According to r2SCAN+rVV10, FrCrTe₂ in R3m has a nearest neighbours (Cr–Te) of 2.79 Å and a nearest neighbours (Fr–Te) of 3.79 Å.